Calculated properties

## Nb3Ir2Pd (P4/mmm, #123)
DFT-r2SCAN results
Nb–Ir nearest-neighbor distance: 2.76 Å
NN Pd–Pd separation: 2.84 Å